MgBeGeB5 in Cmce was studied in r²SCAN with the gap of HSE06, with independent particles, where its largest principal refractive index in the long-wavelength limit equals 3.14 and its effective single-oscillator energy equals 5.1 eV.
monoclinic BeSiB$_{2}$S$_{6}$ in C2 was studied in r²SCAN+rVV10 with the gap of HSE06, with independent particles, where its largest principal refractive index in the long-wavelength limit equals 2.50 and its effective single-oscillator energy equals 7.0 eV.
monoclinic La$_{2}$MgZrS$_{6}$ in P2$_{1}$/c was studied in r²SCAN+rVV10 with the gap of HSE06, with independent particles, where its largest principal refractive index in the long-wavelength limit equals 2.65 and its effective single-oscillator energy equals 5.4 eV.
rhombohedral ordered Ga$_{0.5}$Al$_{0.5}$BO$_{3}$ in R-3 was studied in r²SCAN with the gap of HSE06, with independent particles, where its largest principal refractive index in the long-wavelength limit equals 1.78 and its effective single-oscillator energy equals 13.7 eV.
Within r²SCAN with the gap of HSE06, with independent particles, ZnAl2SiN4 in Pmn21 is found to have a largest principal refractive index in the long-wavelength limit of 2.06 and an effective single-oscillator energy of 10.0 eV.
Within r²SCAN+rVV10 with the gap of HSE06, with independent particles, tetragonal ordered In$_{0.25}$Al$_{0.75}$As in I-42m is found to have a largest principal refractive index in the long-wavelength limit of 2.95 and an effective single-oscillator energy of 4.7 eV.
orthorhombic ordered InAs$_{0.25}$P$_{0.75}$ in Amm2 was studied in r²SCAN+rVV10 with the gap of HSE06, with independent particles, where its largest principal refractive index in the long-wavelength limit equals 3.11 and its effective single-oscillator energy equals 3.6 eV.
Within r²SCAN with the gap of HSE06, with independent particles, chalcopyrite lithium indium disulfide is found to have a largest principal refractive index in the long-wavelength limit of 2.17 and an effective single-oscillator energy of 6.6 eV.
monoclinic LiAlSi$_{2}$O$_{6}$ in C2/c was studied in r²SCAN with the gap of HSE06, with independent particles, where its largest principal refractive index in the long-wavelength limit equals 1.64 and its effective single-oscillator energy equals 14.6 eV.
Within r²SCAN with the gap of HSE06, with independent particles, monoclinic LuScAl$_{2}$O$_{6}$ in P2$_{1}$/m is found to have a largest principal refractive index in the long-wavelength limit of 1.94 and an effective single-oscillator energy of 11.5 eV.
CdI2-type silicon(IV) sulfide was studied in r²SCAN with the gap of HSE06, with independent particles, where its largest principal refractive index in the long-wavelength limit equals 2.69 and its effective single-oscillator energy equals 6.8 eV.
BeSi7B55As7 in P1 was studied in r²SCAN+rVV10 with the gap of HSE06, with independent particles, where its largest principal refractive index in the long-wavelength limit equals 2.86 and its effective single-oscillator energy equals 6.5 eV.
BeIn2S4 in Pnma was studied in r²SCAN with the gap of HSE06, with independent particles, where its largest principal refractive index in the long-wavelength limit equals 2.57 and its effective single-oscillator energy equals 5.6 eV.
Within r²SCAN+rVV10 with the gap of G0W0 from r²SCAN, with independent particles, orthorhombic NaSiB$_{6}$ in Cmce (gap: G0W0) is found to have a largest principal refractive index in the long-wavelength limit of 2.68 and an effective single-oscillator energy of 7.0 eV.
Within r²SCAN with the gap of HSE06, with independent particles, 2H-stannic sulfide is found to have a largest principal refractive index in the long-wavelength limit of 2.71 and an effective single-oscillator energy of 5.8 eV.
trigonal SnGeSiO$_{6}$ in P312 was studied in r²SCAN with the gap of HSE06, with independent particles, where its largest principal refractive index in the long-wavelength limit equals 1.89 and its effective single-oscillator energy equals 11.5 eV.